crystal, symmetry, system, theory, remark, result
clean Co(0001), -, "3-hexyne adsorbed, 0.84 nm² cell", transition-state theory on optB88-vdW//r2SCAN+rVV10, not checked against measurements, activation energy of non-dissociative desorption at 250 °C (Arrhenius) 2.78 eV; log10(k_des/s⁻¹) for molecular desorption at 150 °C -14.3; log10(k_des/s⁻¹) for molecular desorption at 250 °C -8.0; log10(k_des/s⁻¹) for molecular desorption at 350 °C -3.7; log10(k_des/s⁻¹) for molecular desorption at 450 °C -0.6
AlCl3(ads) → AlCl2(ads) + Cl(ads) on the Cu(111) surface, -, -, harmonic transition-state theory on rev-vdW-DF2, this method missed its lab check on barriers, "log10 of the forward rate coefficient in s⁻¹ at 200 °C 10.4; log10 of the forward rate coefficient in s⁻¹ at 300 °C 10.7; log10 of the forward rate coefficient in s⁻¹ at 400 °C 11.0; log10 kb (s⁻¹ per site, unit coverages) at 300 °C 11.8; log10 of the reactive sticking coefficient at 300 °C 0.0"
dried a-SiO2 slab with a free OH coverage of 1.4 nm⁻² and strained Si exposed at the surface, -, "N atom (in C9H24N3Zr; bonded to 2 C and Zr; N-C 1.45 to 1.47 Å, N-Zr 2.12 Å) of reacted Zr(NEtMe)4 (split into C9H24N3Zr (on O and Si) and C3H8N (on Si)), coverage 0.69 per nm²", r2SCAN on r2SCAN+rVV10 geometries, "one small patch, and a learned potential made the glass; the surface is metastable, as it has a lower form; other products may be lower", initial-state Bader charge of N (no core hole) -1.28 e; Bader charge of N with the core hole (hole charge included) -1.21 e; change in adsorbate Bader electron population from the ground state to the core-hole state (overestimates electron transfer) 0.16
monoclinic (P21/c) ZrO2 with Y on 12.5% of cation sites and F on 6.25% of anion sites, -, "stress-free, one quasi-random Zr28Y4O60F4 cell", PBEsol, not checked against measurements, calculated band gap Eg (counting any defect levels) 3.78 eV
gallium nitride (GaN), P6_3mc, "intrinsic I2 fault on the (0001) plane, under 2% compressive biaxial strain in the plane", PBEsol on r2SCAN geometries, not checked against measurements, fault energy per unit area 39.7 mJ/m²
(001)Si/SiO2 structure at 1.5% equibiaxial compressive strain, -, "O atom (bonded to 2 Si at 1.63 to 1.69 Å with an angle of 117°; 3.3 Å from the defect's centre; 0.5 Å into the Si from the interface) at a Si dangling bond (backed by three Si, a model of the Pb1 centre) (charge 0; spin moment 1 μB; 1.0 Å into the Si from the interface) in a stack", HSE06 ΔSCF, atoms' shifts narrowly missed their lab check; one small model of the interface; the mean of any spin-split line, O 1s binding energy shift with respect to the same atom without the defect -0.01 eV
zincblende Zn0.67Mg0.33O with 4.17% Y and 2.08% charge-compensating vacancies on the cation sublattice, -, "stress-free, one quasi-random Zn29Mg16Y2O48 cell", HSE06 on r2SCAN+rVV10 geometries, not checked against measurements, total energy relative to the wurtzite structure 50.2 meV per formula unit
non-crystalline In-Ga oxide of metal composition In:Ga = 2:1, -, "O atom (bonded to 3 In and 1 Ga; 2.87 Å from the defect) at interstitial H (charge -1; as H on metal; nearest metals In at 1.8 Å, In at 2.2 Å, Ga at 2.3 Å, In at 2.6 Å and Ga at 3.5 Å)", r2SCAN, "not checked against measurements; a learned potential made the glass; usually not the lowest form at this charge; without the cell's charged background, about 0.2 eV higher per unit of positive charge; with the core hole its sign may differ", O 1s XPS binding energy shift (initial-state approximation) referenced to the mean of all O sites in the defect-free film 0.37 eV; initial-state oxygen 1s core-electron binding energy minus that of the same atom without the defect 0.29 eV
"polar orthorhombic (Pca21) ZrO2 with Y on 3.12% of the cation sites, Sc on 3.12% of the cation sites and compensating vacancies on 1.56% of the O sites", -, "stress-free, one quasi-random Zr30YScO63 cell", HSE06 on r2SCAN+rVV10 geometries, not checked against measurements, calculated band gap Eg (counting any defect levels) 4.94 eV
gaseous Pd(allyl)(hfac), -, hfac: hexafluoroacetylacetonato, PBE0-D3(BJ), -, distance from the central Pd to the ligand C atom 2.091 Å; distance from the central Pd to the ligand O atom 2.074 Å; IAO partial charge of the central Pd atom 0.71 e; Q_Bader of the central Pd 0.62 e
a 4-layer stack of MoSe2 in AbA BcB CbC AcA stacking, -, "sites lettered from the bottom, anions in capitals", r2SCAN+rVV10, not checked against measurements, "valence band edge Ev at the zone centre relative to the vacuum above the top surface -5.208 eV; contribution of layer 1 from the bottom to the valence band maximum 9 %; contribution of layer 2 from the bottom to the valence band maximum 41 %; contribution of layer 3 from the bottom to the valence band maximum 41 %; contribution of layer 4 from the bottom to the valence band maximum 9 %; CBM energy at 0.56 of the distance from Γ to K, referenced to the top-surface vacuum level -4.083 eV"
rutile-structured SnO2(110) after surface fluorination to 9.3 F/nm², -, "reaction Sn* + 4 F* + 4 Hacac(g) → Sn vacancy + Sn(acac)4(g) + 4 HF(g) at a top Sn atom (originally bonded to 5 O and 1 F), 1.29 nm² cell", r2SCAN+rVV10, this method missed its lab check on which materials etch; sensitive to the slab's thickness, energy of the overall reaction per atom removed 6.19 eV